Calculated properties

At the r²SCAN level, BaSrIn4O8 (space group P1) (remark: doubtful) shows a harmonic mean of the directional hole effective masses of 2.170 m0.

According to PBEsol, TaHfScO₆ (space group P3̄1c) has a harmonic mean of the directional hole effective masses of 1.088 m0, a Hill shear modulus of 89.38 GPa, an E_VRH of 229.8 GPa, an elastic stiffness constant C11 of 358.1 GPa and an elastic stiffness constant C12 of 165.8 GPa.